Computed values

Q: What does HSEsol give for VAu₄ (C2/m)?
A: The magnetization M is 0.00 μB/atom.
When VAu4 (I4/m) is measured, the saturation moment per atom is 0.2 μB (approximate, one of several experimental values).

Q: What does GGA-PBEsol give for Pd₄PtAg₄ (I4/mmm) (uniaxially strained by -2% along [001])?
A: The V/N is 15.4 Å^3/atom.